Calculated properties

clean Ge(111)-(2×2) with adatoms, neutral In atom on Ge's site, 1.66 nm² supercell by r2SCAN+rVV10 (remark: this method missed its lab check; may include the trapping of the dopant's carrier) → segregation energy from layer 6 to the adatom position, negative if favored -0.91 eV, ΔE_seg(6→1, adatom-capped site), negative = favourable -0.54 eV, segregation energy from the sixth atomic layer to the top atomic layer (a threefold site), negative if favourable 0.03 eV, E_seg(6→2), negative = favourable -0.23 eV, segregation energy, 6th atomic layer → 3rd atomic layer (negative = favourable) -0.15 eV